* loss of one H atom from adsorbed CH$_3$CH$_2$I to the Rh(111) surface, leaving CH$_3$CHI* and H*, at an iodine precoverage of 5.0 atoms per nm², 1.01 nm² cell: optB88-vdW//rev-vdW-DF2 (remark: not checked against measurements) reaction energy E$_{rxn}$, non-interacting separate adsorbates 0.35 eV
* reaction Ir(Me-amd)(CO)$_2$* → Ir(CH$_3$NC(CH$_3$)NCH$_2$)(CO)$_2$* + H* on Ir(111) precovered with 6.2 CN per nm², 1.61 nm² cell, Me-amd: N,N'-dimethylacetamidinate: rev-vdW-DF2 (remark: this method puts whole depositions too far uphill; the layer rearranges into a higher form than its reference, and a lower one may exist; the search may have missed a lower arrangement of the layer) reaction energy E$_{rxn}$, non-interacting separate adsorbates 0.96 eV